Calculated properties

At the r2SCAN+rVV10 level, P63/mmc Ta4AlC3(0001) on Pcca BiGaO3(001) shows a shortest distance across of 2.08 Å and an interface dipole of -0.126 eV. At the r2SCAN+rVV10 level, tetragonal Zr2Ni(101)/orthorhombic As2O5(101) shows a shortest distance across of 1.83 Å and an interface dipole of -2.04 eV.